Q: What does HSE06@PBE give for LaB2O4Cl in P-1, #2 (at 12 GPa)?
A: The calculated smallest direct gap is 7.601 eV.

Q: What does PBE0 give for HfSnS4 in P-3m1, #164 (+2.4% biaxial strain in the (0001) plane)?
A: The calculated smallest direct gap is 3.220 eV.

Q: What does GGA-PBE give for Cs2Zn3N2Se in P6/mmm (on the lattice of Cs2Zn3N2S)?
A: The calculated smallest direct gap is 0.401 eV.

Task: estimate the HSE06@PBE result for CsH2PO4 in P21.
Answer: calculated smallest direct gap 6.949 eV

Task: estimate the HSE06@PBE result for Y2NF2Br in P-6m2 (at 3 GPa).
Answer: calculated smallest direct gap 4.083 eV

In the lab, Bi2S3 (Pnma) shows a smallest direct gap of 1.7 eV (electrodeposited film).
Task: estimate the RPBE result for bismuthinite (Bi2S3) in Pnma, #62.
Answer: calculated smallest direct gap 1.427 eV

Q: What does HSE06@PBE give for a two-dimensional (2D) nanosheet of MgGeBr6?
A: The calculated smallest direct gap is 2.765 eV.

Task: estimate the HSE06@PBE result for Lu3AlO6 in Pm.
Answer: calculated smallest direct gap 3.845 eV

Task: estimate the LDA result for a two-dimensional (2D) nanosheet of GeSe (-0.5% biaxial strain in its plane).
Answer: calculated smallest direct gap 2.510 eV

Q: What does HSE give for Mo2S2SeTe in P3m1 (-3% biaxial strain in the (0001) plane)?
A: The calculated smallest direct gap is 1.636 eV.

Q: What does HSE06@PBE give for LuBiAl2O6 in R3, #146 (+2.4% biaxial strain in the (0001) plane, other dimensions held)?
A: The calculated smallest direct gap is 4.292 eV.

Q: What does PBE+D3(BJ) give for Sn3ZnO4 in Pmm2, #25?
A: The calculated smallest direct gap is 1.760 eV.

As measured, unstrained MgGeP2 (sphalerite, F-43m) has a band gap of 2.0 eV.
Task: estimate the GGA-PBE result for chalcopyrite MgGeP2 (on the lattice of MgSiP2).
Answer: calculated smallest direct gap 1.222 eV

Q: What does rev-vdW-DF2 give for a two-dimensional (2D) nanosheet of TlI (+1.5% biaxial strain in its plane)?
A: The calculated smallest direct gap is 2.721 eV.

Task: estimate the RPBE result for TiWO5 in I4mm, #107.
Answer: calculated smallest direct gap 0.767 eV

In experiments on PbSe (rocksalt, Fm-3m), the smallest direct gap is 0.29 eV (300 K, direct).
Q: What does PBE0 give for PbSe in P6_3/mmc, #194?
A: The calculated smallest direct gap is 2.328 eV.